DFT results

Compound  Symmetry  Case  Functional  Remark  Result
CdCl2-type CoCl$_{2}$  R$\bar{3}$m, rhombohedral  atomically thin sheet, 2-layer-thick film  PBEsol+DMFT  -  largest lasting moment of a d shell in the paramagnet 2.876 μB; largest instantaneous moment of a d shell 2.898 μB
NiPtLi$_{12}$ intermetallic  P2/m, monoclinic  -  PBEsol+DMFT  -  largest lasting moment of a d shell in the paramagnet 0.079 μB; largest instantaneous moment of a d shell 0.872 μB; mass enhancement of the quasiparticles 1.072
Ti$_{3}$Mo$_{2}$Co intermetallic  P4/mmm, tetragonal  Vac$_\text{Mo}$ (q = 0), 24-atom host supercell  PBEsol+DMFT  -  largest lasting moment of a d shell in the paramagnet 0.307 μB; largest instantaneous moment of a d shell 1.777 μB
Fe$_{4}$Pd$_{4}$Ni intermetallic  I4/mmm, tetragonal  -  PBEsol+DMFT  -  largest lasting moment of a d shell in the paramagnet 2.569 μB; largest instantaneous moment of a d shell 2.797 μB
MnNiZn$_{6}$ intermetallic  P4/mmm, tetragonal  Vac$_\text{Mn}$ (q = 0), 32-atom host supercell  PBEsol+DMFT  -  largest lasting moment of a d shell in the paramagnet 2.791 μB; largest instantaneous moment of a d shell 3.049 μB
Hf$_{2}$CoRh intermetallic  P4/mmm, tetragonal  -  PBEsol+DMFT  -  largest lasting moment of a d shell in the paramagnet 0.459 μB; largest instantaneous moment of a d shell 1.473 μB; mass enhancement of the quasiparticles 1.383
chromium phosphide CrP  P$\bar{6}$m2, hexagonal  -  PBEsol+DMFT  -  largest lasting moment of a d shell in the paramagnet 0.191 μB; largest instantaneous moment of a d shell 1.861 μB
barium lanthanum rhodium oxide Ba$_{2}$LaRhO$_{6}$  Fm$\bar{3}$m, cubic  -  PBEsol+DMFT  -  largest lasting moment of a d shell in the paramagnet 1.427 μB; largest instantaneous moment of a d shell 1.912 μB
cobalt sulfide CoS  P$\bar{3}$m1, trigonal  -  PBEsol+DMFT  -  largest lasting moment of a d shell in the paramagnet 0.283 μB; largest instantaneous moment of a d shell 1.414 μB
FeRuPd$_{6}$Ni$_{4}$ intermetallic  C2/m, monoclinic  -  PBEsol+DMFT  -  largest lasting moment of a d shell in the paramagnet 2.994 μB; largest instantaneous moment of a d shell 3.101 μB
cesium vanadium fluoride Cs$_{2}$VF$_{4}$  I4/mmm, tetragonal  Cl$_\text{F}$ (next to 1 V), sublattice concentration 1/20  PBEsol+DMFT  not the ground state  largest lasting moment of a d shell in the paramagnet 2.965 μB; largest instantaneous moment of a d shell 3.002 μB
FeCo$_{2}$Pt intermetallic  P4/mmm, tetragonal  -  PBEsol+DMFT  -  largest lasting moment of a d shell in the paramagnet 2.472 μB; largest instantaneous moment of a d shell 2.745 μB